| Compound | Symmetry | System | Functional | Remark | Electron affinity (EA) [eV] |
|---|---|---|---|---|---|
| (1-10) triclinic MgSnF4 surface | P-1 | terminated by a half layer of Sn2F2 over F, from the bulk band edges | DFT-HSE06 | - | 2.0 |
| (11-1) monoclinic Cu2Al2Te3S surface | C2 | terminated by CuAlTeS over Cu, from the bulk band edges | DFT-HSE06 | - | 3.5 |
| (010) orthorhombic Ca4PNSe surface | Cmcm | terminated by Ca over Ca and PSe, from the bulk band edges | DFT-HSE06 | - | 1.9 |
| (20-1) monoclinic Bi2WO6 surface | C2/m | terminated by O over O and Bi, from the bulk band edges | DFT-HSE06 | - | 4.3 |
| (100) cristobalite-like BPO4 surface | - | terminated by a half layer of O over O, from the bulk band edges | DFT-HSE06 | - | 2.2 |
| CuAlTeS | Cc | (110) surface, ending in Cu over Te and Cu, from the bulk band edges | DFT-r2SCAN | - | 3.1 |
| (100) orthorhombic HoCuS2 surface | Pnma | terminated by S over Ho, from the bulk band edges | DFT-HSE06 | 4f levels left out | 3.6 |
| (100) cubic AlCr5Se8 surface | F-43m | terminated by a half layer of Cr over 2 Se, from the bulk band edges | DFT-HSE06 | - | 4.3 |
| (010) β-BaCu4S3 surface | - | terminated by Ba over 2 S, from the bulk band edges | DFT-HSE06 | - | 2.2 |
| (100) triclinic Zn3(BO3)2 surface | P-1 | terminated by a half layer of Zn2O4 over Zn, from the bulk band edges | DFT-r2SCAN | - | 3.9 |
| (110) monoclinic In7GaO12 surface | C2/c | terminated by InO3 over 2 In, from the bulk band edges | DFT-r2SCAN | - | 4.5 |
| (10-11) rhombohedral Ag3VSe3S surface | R3m | terminated by a half layer of Ag over Se, from the bulk band edges | r2SCAN+rVV10 | - | 3.4 |